DFT results

tetragonal PtCo₄Fe₅ [P4/mmm, tetragonal] (ε_[001] = +1.2%, uniaxial) was studied in PBEsol, where its avg. transverse strain εT equals -0.492 %.
tetragonal UAsTe [P4/nmm, tetragonal] was studied in r²SCAN, where its enthalpy of formation equals -1.02 eV per atom.